First-principles data

formula, theory, remark, standard deviation over sites of the energy as a hydroxyl beside two trapped electrons less that as a hydride (charge -1) [eV]
interstitial H in amorphous In-Hf-Zn oxide (In:Hf:Zn = 3:1:2), HISS, "a learned potential made the glass; not checked against measurements; some of its traps are shallow in r2SCAN, and may ionise in a larger cell", 0.43